DFT results

a-GaZnO (Ga:Zn = 2:1), O atom (of a hydroxyl; neighbours Ga at 1.91 Å (which has 5 O), Zn at 1.94 Å (4 O); H at 0.975 Å; 0.97 Å from the defect) at interstitial H (charge +1; as a hydroxyl; nearest metals Zn at 2.3 Å, Ga at 2.4 Å, Ga at 2.9 Å, Zn at 3.0 Å and Ga at 3.1 Å), 1 eV broadening, energy scale calibrated to ZnO's measured peak
functional: r2SCAN with a full core hole
remark: not checked against measurements; a learned potential made the glass; includes a lasting rearrangement of the glass
O K-edge absorption cross section at the 1st of 2 peaks: 1.58 Mb
maximum cross-section σ_max of O K-edge absorption peak 2 of 2: 0.67 Mb

O vacancy close to the In0.5Ga0.5As(110)/Al2O3 interface, 5.5 Å into the amorphous Al2O3 from interface 2, the lower (110) face of In0.5Ga0.5As against Al2O3, at a site bonded to 3 Al
functional: TASK
remark: one site in one model; shallow levels aren't counted
sole stable charge state within the In0.5Ga0.5As band gap: 0.00 e

CdS:Ga (wurtzite, P63mc) with Ga_Cd on 6.25% of the Cd sublattice, 1.2×10²¹ cm⁻³, periodic array of neutral dopants, at the undoped r2SCAN+rVV10 lattice, no spin-orbit coupling
functional: r2SCAN meta-GGA
remark: not checked against measurements
ΔEV on doping (host-core aligned): -0.062 eV
Bloch character retained by the valence band edge: 88 %
Ga-projected weight of the valence-band edge: 0.2 %
CBM shift upon doping, with host-core alignment: -0.277 eV
retained spectral weight at the conduction band minimum (CBM): 85 %
CBM weight on Ga: 12 %

HZO (HfZrO4) in Pc, Sc–vacancy complex (Sc_Hf–V_O), on the O site with 2 Hf + 1 Zr neighbours at a mean 2.11 Å, net spin 1 μB at charge +2 and 0 μB at charge +1
functional: r2SCAN meta-GGA
remark: one charge would lose its carrier to a band; such barriers missed their lab check, and real ones can be far lower
classical electron capture barrier at charge +2 from the configuration coordinate diagram: 2.40 eV

Nb(110) with 3.3 F per nm² on its terrace, etch step *NbF + *F → NbF2(g) (the Nb is an adatom, and takes F from the terrace), 1.23 nm² cell
functional: transition-state theory on r2SCAN+rVV10
remark: not checked against measurements; a higher saddle may lie on the way; the products lie above the transition state
log10 k for crossing the barrier at 25 °C (k in s⁻¹): 7.1
log10 k for crossing the barrier at 250 °C (k in s⁻¹): 9.6
log10 k for crossing the barrier at 600 °C (k in s⁻¹): 11.0

the reaction Al(C2H5)3* → Al(C2H5)2* + C2H5* on Al-terminated RuAl(100) precovered with 7.4 CO per nm², 1.07 nm² cell
functional: r2SCAN+rVV10//rev-vdW-DF2
remark: the same calculation in rev-vdW-DF2 missed its lab check on clean surfaces' barriers; the barrier may be too high, as the path starts above the reactants' lowest state; the surface itself rearranges; the layer rearranges into a higher form than its reference, and a lower one may exist; any barrier to entering the layer is left out; an earlier saddle may be higher
transition-state energy referenced to the vapour-phase reactant: -0.84 eV

clean MgO(100), surface Mg atom (bonded to 5 O, and to N of the adsorbate; 0.1 Å above the adsorbate-free surface's top heavy atom; one of 3 alike) beside intact adsorbed Hf(NEtMe)4, coverage 0.71 per nm²
functional: PBEsol ΔSCF on r2SCAN+rVV10 geometries
remark: its lab check passed, but had no case like this
Mg 2p3/2 binding energy shift relative to the substrate peak: 0.43 eV

bare, unpassivated (-111) surface of the monoclinic polymorph of HfO2, surface Hf atom (bonded to 6 O, and to S of the adsorbate; 1.1 Å below the adsorbate-free surface's top heavy atom) beside intact adsorbed MeSH, coverage 0.76 per nm²
functional: r2SCAN on r2SCAN+rVV10 geometries
remark: at best metastable, as a reacted form is lower
Hf Bader charge (ground state): 2.62 e
Bader charge on core-ionised Hf, counting the hole's positive charge: 2.71 e

initially bare Cu(111), then modified (added S: 6.1 per nm²), recoil ejection of S from the surface, kick along the outward normal to the S atom, which has 3 S-Cu bonds to the surface and is outermost, 0.66 nm² cell at 0 K
functional: PBEsol on r2SCAN geometries
remark: the same calculation in r2SCAN missed its lab check on differences between elements' cohesive energies
energy cost of removing a neutral sulfur atom with all atomic positions fixed: 4.75 eV

Mo(CH2CHCHCH2)3* → Mo(CH2CHCHCH2)2(CH2CHCCH2)* + H* on Mo(110) precovered with 9.1 CO/nm², 1.75 nm² cell
functional: r2SCAN+rVV10//rev-vdW-DF2
remark: the same calculation in rev-vdW-DF2 missed its lab check on clean surfaces' barriers; any barrier to entering the layer is left out
transition-state energy referenced to the vapour-phase reactant: -0.30 eV

rutile tin dioxide in P4_2/mnm, Hg atom occupying a Sn lattice site, net spin 1 μB at charge -1 and 0 μB at charge -2
functional: HISS
remark: such values missed their lab check
photon energy of vertical emission on electron capture at charge -1, if radiative: 0.45 eV
vertical photoionisation energy for electron release from charge state -2: 2.32 eV
Eem for hole capture at q = -2 (vertical, if radiative): 1.73 eV
vertical optical transition energy for hole ionization at q = -1: 3.60 eV

hydroxylated anatase TiO2(001) surface (4.7 terminal OH/nm²), O atom (bonded to P, and to Ti of the surface) of intact adsorbed BuPO3H2, coverage 0.78 per nm²
functional: r2SCAN+rVV10
remark: the real surface's full reconstruction is left out
length of the O–P bond: 1.52 angstrom
length of the O-Ti bond to the substrate: 1.93 angstrom
z − z(top heavy atom of the adsorbate-free surface): 0.4 angstrom

Sc-N bond breaking by HF(aq) plus H3O⁺(aq) in ScN modeled as a ScF2(H2O)-NHSc(OH)2(H2O) cluster, 3 further explicit waters, etchant at 1 mol/L, its parts already together, a path on which the metal first binds the new group
functional: ωB97M-V/SMD//B3LYP-D4
remark: this method missed its lab check; the metal has fewer neighbors than in many solids, so may react far more easily than its film; the metal may hold too few waters; ωB97M-V's barriers on metals are below measured ones; forms with a further bridge, which can be much lower, were left out
gas-phase electronic energy term in the Gibbs free energy barrier ΔG‡ at 25 °C: 134.7 kJ/mol
ΔΔG‡_solv (continuum model, 25 °C): -72.4 kJ/mol
ΔZPE term of the free-energy barrier ΔG‡ at 25 °C: -4.7 kJ/mol
thermal enthalpy contribution to the Gibbs free energy of activation at 25 °C: -2.4 kJ/mol
−TΔ‡S (25 °C): 3.9 kJ/mol

In–P bond cleavage in In(OH)2(H2O)-PH2 (a cluster model of InP) by HF in aqueous solution, 6 further explicit waters, etchant at 1 mol/L, a path on which the metal first binds the new group
functional: ωB97M-V/SMD//B3LYP-D4
remark: this method missed its lab check; no saddle was found, so a constrained structure stands in for it; includes the metal's uptake of water; the metal may hold too few waters
electronic energy of TS3 (In-P bond cleavage) relative to the separated reactants: -78.9 kJ/mol

nickel monoaluminide (NiAl) in Pm-3m, Mn_Al at the (112) APB, with a shift of 1/2[11-1]
functional: RPBE on r2SCAN geometries
remark: not checked against measurements
segregation energy at the site closest to the fault plane (negative = bound): -0.218 eV

amorphous In-Ga-Zn-O (In:Ga:Zn = 10:1:1), In atom (bonded to 6 O; 3.17 Å from the defect) at interstitial H (charge -1; as a hydroxyl; nearest metals Ga at 2.5 Å, In at 2.7 Å, In at 2.9 Å, In at 2.9 Å and In at 2.9 Å)
functional: LAK on r2SCAN geometries
remark: such values missed their lab check, which had only other elements; a learned potential made the glass; metals trap two of the electrons, and in HSE06 such forms are almost never as stable as charge +1
¹¹⁵In nuclear quadrupole coupling constant (C_Q): -325 MHz

N diffusion along the coincidence interface of Mo(110) with bcc Ta(110), matched at 9:8 surface cells, rotated by 19.5°, Ta strained by 1.1% and 1.1%
functional: DFT (PBEsol)
remark: the same calculation in r2SCAN missed its lab check; an idealized interface; metastable, as the host can rebuild around the defect; the defect probably lies lower away from the interface; an atom of the conductor has entered the other material
energy barrier for interstitial nitrogen migration parallel to [-111]: 1.35 eV
energy barrier for interstitial nitrogen migration parallel to [1-12]: 1.38 eV

a Si dangling bond (backed by two Si and one O) near the interface of HfO2 on Si(001), 0.4 Å into the Si from interface 1, the upper (001) face of Si against HfO2, total charge 0, reaction: Si• + H2O → Si-OH + H
functional: r2SCAN meta-GGA
remark: one path at one site in one model; the released atom ends up bonded, not free; HSE06 and r2SCAN have different tops; not checked against measurements
saddle-point energy relative to the neutral dangling bond and H2O at infinite separation: 0.93 eV

interstitial O in a stack of monoclinic HfO2(001) between Ti3AlC(001) electrodes, 4.7 Å from the electrode's outer plane at interface 1, in the monoclinic HfO2, 7.5×10¹³ per cm²
functional: HSE06 hybrid DFT
remark: one site in one model; the defect moves or rebonds away from this site; run without spin
Bader electron transfer from the defect to the electrode: -0.84
shortest bond length of the O atom, to Hf: 2.090 angstrom
Bader charge of the O atom: -1.40 e

substrate-free Hf0.5Zr0.5O2 film with a thickness of 6 cation layers, cut parallel to the (111) plane of the polar Pca21 crystal, polar axis c, Hf and Zr in alternate planes, with 1 × (OH⁻ added on the positive face and H⁺ added on the negative face), doped with 1 Sr for Hf and 1 O vacancy per 45 Å² cell, dopants in the outermost cation layer at the polarization's positive face
functional: one-shot HSE06 on r2SCAN+rVV10 orbitals and geometries
remark: the same calculation in r2SCAN+rVV10 missed its lab check; includes a lasting rearrangement of the host; the doped film is only metastable with the dopants in the middle; includes a rearrangement of a face with the dopants in the middle
strontium segregation energy relative to the mid-slab position, negative values favorable: -2.905 eV per Sr

interstitial H near the interface of SiO2 on relaxed Si0.75Ge0.25(001), 5.8 Å into the amorphous SiO2 from interface 2, bonded to 1 O at charge +1, bonded to 1 Si at charge -1
functional: TASK
remark: one site in one model; its depth differs with its charge; the same calculation in HSE06 missed its lab check
defect transition level (+1/-1) above EV of Si0.75Ge0.25: 0.11 eV

ZrSiO4 in I41/amd, P on Si's site next to a vacancy of Si, charge -3, atom: O with 1 P at 1.55 Å and 2 Zr at 2.20 to 2.39 Å, 1.5 Å from the defect
functional: PBEsol ΔSCF on r2SCAN geometries
remark: such values missed their lab check
change in oxygen 1s binding energy from its perfect-crystal value: 0.33 eV

the reaction SiH3Cl* → SiH3* + Cl* on Si-terminated Mo3Si(110) precovered with 7.4 Br per nm², 1.35 nm² cell
functional: harmonic transition-state theory on RPBE//rev-vdW-DF2
remark: the layer rearranges into a higher form than its reference, and a lower one may exist; the reactant is unbound in this method, so this means little
log10 of the forward rate constant in s⁻¹ at 200 °C: -13.7
log10 of the forward rate constant in s⁻¹ at 300 °C: -9.5
log10 of the forward rate constant in s⁻¹ at 400 °C: -6.6

silicon-I, N–Sn complex (N_Si–Sn_Si), net spin 1 μB at charge 0 and 0 μB at charge -1
functional: HSE06 hybrid DFT
remark: from an extrapolated curve; such barriers missed their lab check, and real ones can be far lower
classical h⁺ capture barrier (CCD curve crossing, q_initial = -1): 0.40 eV

reaction NiCp(NO)* → Ni(cyclo[CCHCHCHCH])(NO)* + H* on Ni/Si-terminated NiSi(111) precovered with 2.6 Si per nm², 1.16 nm² cell
functional: r2SCAN+rVV10//rev-vdW-DF2
remark: the same calculation in rev-vdW-DF2 missed its lab check on clean surfaces' barriers; it binds differently on the clean surface
ΔETS relative to the clean surface (gas-phase reference for both): 0.68 eV

reaction 5 Ti(CH3)Cl3(g) + 27/2 Si2Cl6(g) + 5/2 H2(g) → Ti5Si3(s) + 24 SiCl4(g) + 5 CH4(g)
functional: ωB97M(2) with measured sublimation enthalpies and rev-vdW-DF2's formation energy of the solid
remark: the same calculation in ωB97M-V missed its lab check
enthalpy of reaction at 298 K: -8.39 eV

beta-Ga2O3 in C2/m, Te on O's site, charge +1, spin 1/2, on the O site with 3 Ga at a mean 1.91 Å, about Cs symmetry, nucleus: Ga with 5 O at 1.90 to 2.14 Å and 1 Te at 2.53 Å, 2.53 Å from the atom with the most spin, mean of 2 alike
functional: HSE06 hybrid DFT
remark: this charge is never the stable one
CQ(⁶⁹Ga): -20.3 MHz
asymmetry parameter of the electric-field-gradient (EFG) tensor: 0.43
spin density integrated over the atom's Voronoi cell: 0.018 electrons
spin-up minus spin-down s occupation in the atom's PAW sphere: 0.002 electrons
p-orbital spin population in the atom's PAW sphere: 0.003 electrons
integrated d spin density inside the atomic PAW sphere: 0.004 electrons

reaction intermediate for In–P bond cleavage by OH⁻ in the InP cluster model In(OH)2(H2O)-PH2 in aqueous solution, 6 further explicit waters, etchant at 1 mol/L, hydrolysis; at this point: with the bond broken and no new group other than water on the metal
functional: B3LYP-D4/C-PCM
In–P_LG distance (LG: leaving group): 4.693 angstrom

CH3OH* → CH2OH* + H* on Rh(211) precovered with 9.4 CO/nm², 1.07 nm² cell
functional: optB88-vdW//rev-vdW-DF2
remark: the same calculation in rev-vdW-DF2 missed its lab check on clean surfaces' barriers; the barrier may be far too high, as the path may not begin at the reactant's lowest pose; any barrier to entering the layer is left out
transition-state energy referenced to the vapour-phase reactant: 0.33 eV

(111) face of bare iridium, ordered monolayer of the alcohol C12H26O (R-OH → RO* + ½ H2, R = dodecyl), 4.49 molecules per nm², 2 per cell
functional: rev-vdW-DF2
remark: not checked against measurements; a thicker slab probably binds a little more strongly
monolayer formation energy per molecule from the uncoated substrate and the vapor (negative values favorable): -0.96 eV
area-normalized reaction energy with respect to the uncoated substrate and the vapor (negative values favorable): -4.3 eV/nm²

adsorbate-free In2O3(111) in the bixbyite structure, surface In atom (bonded to 4 O, and to Cl of the adsorbate; 0.9 Å below the adsorbate-free surface's top heavy atom) beside reacted TaCl5 (split into Cl4Ta (on In and O) and Cl (on In)), coverage 0.56 per nm²
functional: r2SCAN on r2SCAN+rVV10 geometries
remark: other products may be lower
In Bader charge (ground state): 1.85 e
Bader charge on core-ionised In, counting the hole's positive charge: 2.24 e

wurtzite zinc oxide, vacancy–H complex (V_Zn–H_i), net spin 2 μB at charge +1 and 1 μB at charge 0
functional: HISS
remark: such values missed their lab check
PL FWHM (0 K, electron capture, initial charge +1): 0.47 eV